Computed values

| Formula | Symmetry | Case | Functional | Remark | Result |
|---|---|---|---|---|---|
| surface of amorphous InGaZnO4, initially bare, with 3.4 HF per nm² added | - | recoil ejection of InF from the surface, outward momentum normal to the surface imparted to the entire InF moiety, attached via 4 In–O bonds with its In lying 1.92 Å beneath the topmost atom, 1.16 nm² simulation cell, 0 K | r2SCAN+rVV10 on r2SCAN geometries | not checked against measurements; a learned potential made the glass | energy cost of removing a neutral InF group with both fragment and surface held rigid 8.39 eV |
| wurtzite AlN | P63mc | Ge on Al's site next to Si on Al's site, charge -1, spin 1/2, about Cs symmetry, nucleus: Al with 4 N at 1.87 to 1.92 Å, 2.86 Å from the atom with the most spin, mean of 2 alike | r2SCAN on HSE06 geometries | this charge is never the stable one | aluminum-27 nuclear quadrupole coupling eQV_zz/h -2.78 MHz; N↑ − N↓ in the atom's Voronoi cell 0.054 electrons |
| the reaction Ta(CH3)3Cl2* → Ta(CH3)2Cl2* + CH3* on Al-terminated Al3Ta(110) precovered with 17.2 Al per nm² | - | 1.4 nm² cell | harmonic transition-state theory on optB88-vdW//rev-vdW-DF2 | the same calculation in rev-vdW-DF2 missed its lab check on clean surfaces' barriers; may be too fast, as any rise to the separated fragments isn't counted; DFT didn't follow the whole path | log₁₀ of the forward rate constant k_f (s⁻¹) at 200 °C 5.1; log₁₀ of the forward rate constant k_f (s⁻¹) at 300 °C 6.3; log₁₀ of the forward rate constant k_f (s⁻¹) at 400 °C 7.2; log10 of the reaction probability per incident gas molecule at 300 °C -5.9 |
| cyclo[CH2CH2CH2CH2CH2] adsorbate on the Al/Cu-terminated (001) surface of CuAl in its η2 phase (axis setting b < c < a) | - | - | r2SCAN+rVV10//rev-vdW-DF2 | the same calculation in rev-vdW-DF2 missed its lab check on binding energies | Gibbs adsorption energy within the harmonic approximation at 200 °C and 10 Pa 0.70 eV; Gibbs adsorption energy within the harmonic approximation at 300 °C and 10 Pa 0.92 eV; Gibbs adsorption energy within the harmonic approximation at 400 °C and 10 Pa 1.14 eV |
| atomic H adsorbed on Al/Sc-terminated Al3Sc(111) precovered with 10.3 H per nm² | - | 2.03 nm² cell | rev-vdW-DF2 | this method missed its lab check on clean surfaces | H2(g)-referenced formation energy -0.07 eV |
| bare Ir(111) slab | - | surface Ir atom (bonded to 9 Ir, and to C and Co of the adsorbate; 0.1 Å above the adsorbate-free surface's top heavy atom) beside intact adsorbed CoCp2, adsorbed at a surface density of 0.98 × 10¹⁴ per cm² | r2SCAN on r2SCAN+rVV10 geometries | partly dissociated, with a bond stretched by over 18%; may be in another magnetic state | Bader effective charge of iridium in the ground state -0.01 e; q_Bader(Ir) with the core hole (hole charge included) -0.16 e |
| monoclinic ZrO2 | P2_1/c, No. 14 | Si replacing Zr adjacent to the O vacancy, charge +1, spin 1/2, on the O site with 3 Zr at a mean 2.09 Å, about C1 symmetry, nucleus: O with 4 Zr at 2.12 to 2.34 Å, 2.12 Å from the atom with the most spin | HSE | this charge is never the stable one | Fermi contact hyperfine coupling a_iso of ¹⁷O -8.88 MHz; axial component of the ¹⁷O hyperfine tensor, (A∥ − A_iso)/2 -1.69 MHz; ¹⁷O quadrupole coupling constant -0.62 MHz; asymmetry of the EFG tensor 0.64; N↑ − N↓ in the atom's Voronoi cell 0.012 electrons; local s-channel spin population (PAW-sphere projection) 0.001 electrons |
| diamond (C) | - | substitutional Ge adjacent to substitutional O, charge +2, atom: O with 3 C at 1.63 to 1.64 Å and 1 Ge at 1.82 Å, part of the defect | HSE06 ΔSCF on r2SCAN geometries | such values missed their lab check; one k-point can split like atoms by about 0.3 eV | O 1s core-level binding energy shift relative to interstitial O in charge state 0 4.67 eV |
| (CH3)3CNH2(ads) on PF3-precovered Ru(0001) with a PF3 areal density of 2.9 × 10^14 cm⁻² | - | surface cell area 1.02 nm² | optB88-vdW//rev-vdW-DF2 | the same calculation in rev-vdW-DF2 missed its lab check on clean surfaces | adsorbate binding energy (negative = attractive) -1.82 eV; ΔΔE_ads vs. clean surface (positive = weaker binding) -0.34 eV |
| cubic BP | - | Sb replacing B, charge state q = 0 | HSE06 (partly with r2SCAN force constants) + T-matrix | not checked against measurements; rough, as its electronic state depends on the k-points | lowest-lying phonon scattering resonance frequency, phase-shift derived, sharp or broad 2.3 THz |
| BN | F-43m, No. 216 | S replacing N adjacent to Si replacing B, most stable geometry for each charge state | DD-r2SCAN | the pair may not be bound; not checked against measurements | lowest principal value of the elastic dipole tensor for q = +1, E_F = E_VBM (positive = expansive) 37.3 eV; elastic dipole tensor, middle principal component, q = +1, E_F at VBM, positive if the defect expands the lattice 46.0 eV; P_max(q = +1, E_F = E_VBM), largest eigenvalue of the elastic dipole tensor (positive = expansion) 46.0 eV |
| Ru/o-HfO2/Ru stack in short circuit ((111)-oriented Pca2_1 film, (0001)-oriented metal) | - | 6 cation planes thick, hcp Ru strained to fit the film, abrupt single-domain model, polarization counted from cubic fluorite, with 1/2 O added and 1/2 H added for each outermost cation at its top interface, polarized toward the top interface | TASK on r2SCAN+rVV10 geometries | not checked against measurements | change in conduction band offset at the top electrode relative to the stoichiometric interface 0.12 eV |
| SiHCl3* dissociation into SiCl3* and H* on the Si-terminated (112) surface of tetragonal WSi2 with 12.9 preadsorbed O atoms per nm² | - | surface cell area 1.24 nm² | harmonic transition-state theory on rev-vdW-DF2 | this method missed its lab check on clean surfaces' barriers; the surface itself rearranges; may include a further rebuilding of the surface | log₁₀ of the forward rate constant k_f (s⁻¹) at 200 °C 0.5; log₁₀ of the forward rate constant k_f (s⁻¹) at 300 °C 2.6; log₁₀ of the forward rate constant k_f (s⁻¹) at 400 °C 4.1; log10 of the site-normalized backward rate constant in s⁻¹ at unit coverages, 300 °C -0.1; log₁₀ of the reaction probability per gas-surface collision at 300 °C, without blocking by the layer -9.5 |
| α-Al2O3 | - | Ge replacing Al adjacent to Mg replacing Al, charge -1, spin 1/2, about C3 symmetry, nucleus: Ge with 6 O at 2.02 to 2.04 Å, part of the defect and with the most spin | r2SCAN on HSE06 geometries | this charge is never the stable one; the isotropic part lacks core polarization | isotropic ⁷³Ge hyperfine constant -1545 MHz; anisotropic ⁷³Ge hyperfine coupling constant b (A∥ = a + 2b) -2.56 MHz |
| Al7BN8 | Cm, No. 8 | Co replacing Al, chemically ordered alloy, 4b site, 4 N neighbors, mean bond length 1.90 Å | HSE | this method missed its lab check | most positive stable charge state 3 e; lowest stable charge state q -2 e |
| (101) face of α-cristobalite (SiO2) bearing 4.9 single silanols (≡Si–OH) per square nanometre | - | reaction O-AlMe(OiPr)* + N2O → O-Al(OMe)(OiPr)* + N2 (oxidant's insertion; following O-H* + AlMe2(OiPr) → O-AlMe(OiPr)* + CH4; the grafted Al is bonded to one O and one OH of the surface), 1.63 nm² supercell | r2SCAN+rVV10 | - | outward dipole moment change Δμ per cell after the reaction step, relative to the surface before it, excluding any gas-phase product -0.05 e Å |
| m-HfO2(-111), clean surface | - | etch step Cl2(g) → Cl (on 1 Hf and 1 O) + Cl (on 1 Hf), with the surface's Hf-O parted (Cl2 breaking its Cl-Cl bond), 1.31 nm² surface cell | HSE06-D3(BJ)//r2SCAN+rVV10 | not checked against measurements; a higher saddle may lie on the way; the saddle covers only a later part of the step | E_a from the adsorbed state 0.13 eV; transition state energy with respect to the separated reactants -0.53 eV |
| distorted, bare (100) slab of cubic TaN | - | N atom (bonded to 2 C and Zr) of intact adsorbed Zr(NEtMe)4, adsorbed at a surface density of 0.65 × 10¹⁴ per cm² | r2SCAN ΔSCF on r2SCAN+rVV10 geometries | its lab check passed, but had no case like this; the thin slab distorts; the surface is metastable, as it has a lower form; the slab is probably too thin, so it may be 0.4 eV off | initial-state contribution to the N 1s core-level shift relative to the substrate peak -1.12 eV |
| a rearranged form of bare C54-TiSi2(001), after adsorbing 30.6 F per nm² | - | 1.57 nm² cell | r2SCAN+rVV10 | a rebuilt layer, which a real surface needn't reach | avg. Bader partial charge, added F on 1 Si -0.85 e; d_F-Si (avg.), added F bound to 1 Si 1.579 Å |
| rearranged a-Si3N4 slab with NH2 and NH species | - | one impact of a neutral 35 eV Ar atom, 0° off-normal, 0 K slab, initial line of flight 1.12 Å from N (z = 4.2 Å) and 0.41 Å from Si (z = 5.2 Å), depth z positive into the slab from the outermost host atom | r2SCAN molecular dynamics | one trajectory, not a mean; a learned potential made the glass | nearest-neighbor distance of the projectile at t = 1 fs 2.98 Å; nearest-neighbor distance of the projectile at t = 6 fs 2.57 Å; nearest-neighbor distance of the projectile at t = 11 fs 2.29 Å; nearest-neighbor distance of the projectile at t = 16 fs 2.22 Å; nearest-neighbor distance of the projectile at t = 21.1 fs 2.37 Å; nearest-neighbor distance of the projectile at t = 26.2 fs 2.31 Å |
| amorphous Ga-Zn oxide (Ga:Zn = 1:5) | - | O atom (neighbours Ga at 1.83 Å (which has 4 O), Zn at 1.94 Å (4 O), Zn at 1.98 Å (5 O)), defect-free, quenched sample 5, 1 eV broadening, energy scale calibrated to ZnO's measured peak | LAK with a full core hole on r2SCAN geometries | such values missed their lab check; a learned potential made the glass | E_onset (O K-edge, σ = 0.25 Mb) 532.13 eV; O K-edge XAS centroid (528–548 eV) 538.52 eV; energy of the 1st of 3 peaks in the oxygen K-edge X-ray absorption spectrum 535.7 eV; position of the 2nd of 3 oxygen K-edge absorption peaks 544.1 eV; O K-edge photoabsorption peak location (no. 3 of 3) 546.7 eV |
| CrF3(01-12) at its fivefold site | - | reaction Cr* + 3 F* + 2 Hhfac(g) → Cr vacancy + CrF(hfac)2(g) + 2 HF(g) at a top Cr atom (originally bonded to 5 F), 1.27 nm² cell | rev-vdW-DF2//r2SCAN+rVV10 | r2SCAN+rVV10 missed its lab check on which materials etch; includes a rearrangement of the surface; its electronic state is in doubt | overall ΔE per removed atom 3.62 eV |
| gas-phase dissociative ionization e⁻ + TeMe(OtBu) → Te(OtBu) + CH3⁺ + 2 e⁻ | - | - | B2GP-PLYP-D3(BJ)//ωB97X-D3(BJ) | not checked against measurements | 0 K thermochemical limit for the reaction 11.94 eV |
| lone N ad-atom on Au(100) | - | - | RPBE | the same calculation in r2SCAN+rVV10 missed its lab check on barriers | activation energy for adatom hopping along the easiest direction 0.272 eV |
| non-crystalline In–Ga–Zn oxide with [In]:[Ga]:[Zn] = 2:1:2 | - | O atom (bonded to 3 In and 1 Zn; 2.72 Å from the defect) at an O vacancy holding one H (charge +1; as H on metal; the missing O was bonded to 3 In and 1 Zn; nearest metals In at 1.8 Å, Zn at 2.0 Å, In at 2.2 Å, Ga at 3.5 Å and Zn at 3.7 Å) | LAK on r2SCAN geometries | such values missed their lab check; a learned potential made the glass; includes a lasting rearrangement of the glass | ¹⁷O NMR quadrupolar coupling parameter C_Q -2.31 MHz |
| diamond cubic Si | - | substitutional Zn adjacent to interstitial Co, most stable geometry for each charge state | HSE | - | shift of the defect formation energy on -1.5% hydrostatic volume change, q = -1, Fermi level pinned at the valence band maximum 46 meV; shift of the defect formation energy on +1.5% hydrostatic volume change, q = -1, Fermi level pinned at the valence band maximum -47 meV; strain-induced change in formation energy of the defect in charge state -1 with the Fermi level at the valence band maximum, most favourable orientation, (001) biaxial strain of -2% -27 meV; strain-induced change in formation energy of the defect in charge state -1 with the Fermi level at the valence band maximum, most favourable orientation, (001) biaxial strain of +2% -256 meV; formation energy at -1% strain under [110] uniaxial stress relative to the unstrained crystal, charge state -1, energetically most favourable orientation, Fermi level at the valence band maximum -66 meV; formation energy at +1% strain under [110] uniaxial stress relative to the unstrained crystal, charge state -1, energetically most favourable orientation, Fermi level at the valence band maximum -67 meV |
| non-crystalline In–Ga–Zn oxide with [In]:[Ga]:[Zn] = 2:3:1 | - | O atom (bonded to 2 In and 1 Ga; 3.03 Å from the defect) at an O vacancy holding one H (charge +1; as H on metal; the missing O was bonded to 1 In and 2 Ga; nearest metals Ga at 1.8 Å, In at 1.9 Å, Ga at 2.8 Å, Ga at 3.3 Å and Ga at 3.4 Å) | HSE06 on r2SCAN geometries | such values missed their lab check; a learned potential made the glass | ¹⁷O NMR quadrupolar coupling parameter C_Q 5.07 MHz |
| non-crystalline In–Ga–Zn oxide with [In]:[Ga]:[Zn] = 10:1:1 | - | In atom (bonded to 4 O; to 5 O without the defect; 3.35 Å from the defect) at interstitial H (charge +1; as a hydroxyl; nearest metals In at 2.6 Å, In at 2.6 Å, Zn at 2.7 Å, In at 2.8 Å and In at 3.3 Å) | HSE06 on r2SCAN geometries | such values missed their lab check, which had only other elements; a learned potential made the glass | QCC C_Q for In-115 255 MHz |
| gaseous As(SiMe3)Cl2 | - | name: dichloro(trimethylsilyl)arsine | G0W0@ωB97X-D3(BJ)//ωB97X-D3(BJ) | not checked against measurements | ionisation energy of occupied level 13, counted from the highest, degenerate levels grouped 22.4 eV; ionisation energy of occupied level 14, counted from the highest, degenerate levels grouped 23.4 eV; ionisation energy of occupied level 15, counted from the highest, degenerate levels grouped 24.6 eV; ionisation energy of occupied level 16, counted from the highest, degenerate levels grouped 25.6 eV |
| p(2×2)-reconstructed clean Ge(100) with buckled dimers | - | one impact of a neutral 50 eV Ar atom, polar angle 0°, aim offset 0.1 Å from the middle of the largest open gap between the top atoms, incoming line 1.88 Å from Ge (1.6 Å below top) and 0.26 Å from Ge (3.0 Å below top), 0 K substrate, depths below the host's highest atom, negative above it | r2SCAN molecular dynamics | one trajectory, not a mean | projectile depth d(t = 0.8 fs) -2.22 Å; projectile depth d(t = 5 fs) -1.57 Å; projectile depth d(t = 9.2 fs) -0.92 Å; projectile depth d(t = 13.4 fs) -0.27 Å; projectile depth d(t = 17.7 fs) 0.38 Å; projectile depth d(t = 22.1 fs) 1.02 Å |
| anatase TiO2 with 1 La for Ti and 1 Sb for Ti in 16 formula units | - | lowest arrangement found, stress-free, space group Pm, the ideal anatase cell's axes a ≤ b, single domain at 0 K and fixed strain | DFT-LDA | the same calculation in r2SCAN+rVV10 missed its lab check; a very soft mode makes the permittivity uncertain along one axis; functionals give different space groups; the cell is polar, so this may be a frozen ferroelectric's response | average static permittivity ⟨ε_s⟩ 71.3; static dielectric constant along a 35.4; static relative permittivity along the b axis 157; ε_c(0) 21.8 |
| the reaction HCO* → CH* + O* on Al-terminated D023-ZrAl3(110) | - | - | RPBE//rev-vdW-DF2 | not checked against measurements | surface reaction energy ΔE, each adsorbate in its own cell -1.85 eV |